Calculations on (benzene)(1,3-cyclohexadiene)ruthenium adsorbed on a full inhibitor layer of bis(dimethylamino)dimethylsilane (bound by SiMe2(NMe2)2 + H* → SiC4H12N* + C2H7N; 0.7 per nm²) on methyl-terminated amorphous SiO2 with residual OH (2.8 Si-CH3 and 1.4 OH per nm²), a model of SiOCH (1.45 nm² supercell, gas pressure 10 Pa) with transition-state theory on rev-vdW-DF2//r²SCAN+rVV10 (remark: not checked against measurements; one patch of a glass that a learned potential made; the slab may have a lower form; with estimated vibrations) yield a log10(θ) at adsorption-desorption equilibrium for the intact molecule, 250 °C, reactions ignored of -9.0.

Calculations on MoCl5 adsorbed on a full inhibitor layer of benzoic acid (bound by PhCOOH + NH2* → C7H5O2* + NH3; 4.3 per nm²) on a-Si3N4 with 4.3 NH2/nm² and 4.3 NH/nm² (1.16 nm² supercell, gas pressure 10 Pa) with transition-state theory on optB88-vdW//r²SCAN+rVV10 (remark: not checked against measurements; one patch of a glass that a learned potential made; the slab has a lower form; with estimated vibrations) yield a log10(θ) at adsorption-desorption equilibrium for the intact molecule, 400 °C, reactions ignored of -7.4.